Computed values

formula, space group, system, theory, remark, result
wurtzite GaN, P63mc, "Li on Ga's site next to Mg on Ga's site, charge -1, C1 but nearly Cs symmetry, local vibrational mode: the 2nd highest of 5, in a phonon gap", RPBE at r²SCAN's lattice, "its lab check passed, but had no case like this", vibrational frequency in the harmonic approximation 492 cm-1
amorphous In-Ga-Zn-O (In:Ga:Zn = 1:3:6), -, "Zn atom (bonded to 4 O; 2.50 Å from the defect) at interstitial H (charge +1; as a hydroxyl; nearest metals Zn at 2.4 Å, Zn at 2.4 Å, Zn at 2.5 Å, Ga at 2.6 Å and Zn at 2.6 Å)", r2SCAN, such values missed their lab check; a learned potential made the glass, QCC C_Q for Zn-67 -29.1 MHz; η (EFG) 0.09
lone Cu adatom on stepped Zn(0001) at the B step (triangular microfacet), -, -, transition-state theory on RPBE with r²SCAN+rVV10's prefactor, the same calculation in r2SCAN+rVV10 missed its lab check on barriers, ledge-diffusion hop rate per path along the step bottom at 25 °C 3.9e+06 s⁻¹; ledge-diffusion hop rate per path along the step bottom at 100 °C 5.9e+07 s⁻¹; ledge-diffusion hop rate per path along the step bottom at 250 °C 1.3e+09 s⁻¹; ledge-diffusion hop rate per path along the step bottom at 400 °C 7.4e+09 s⁻¹
bare Ta(110), -, "ordered monolayer of the thiol C6HF5S (R-SH → RS* + ½ H2, R = pentafluorophenyl), 3.26 molecules per nm², 2 per cell", rev-vdW-DF2, "this kind of calculation missed its lab check; such tilts were far too large; a ring has leant over, and binds through its carbons", mean θ_tilt (tail axis to surface normal) 51.5 deg